Simulation summary

PBEsol+D3(BJ) run on NaAlTe2 in P-3m1, no. 164 finished: Debye temperature derived from elastic moduli = 259.1 K
DFT-PBEsol run on Cd3AsCl3 in Pm finished: Debye temperature derived from elastic moduli = 135.2 K
MACE-MPA-0 (machine-learned potential) run on Zr2IrCo in R-3m, no. 166 finished: Debye temperature derived from elastic moduli = 253.2 K
DFT-PBEsol run on MnFe8Pt3 in P2/m, no. 10 (remark: not the ground state) finished: Debye temperature derived from elastic moduli = 293.5 K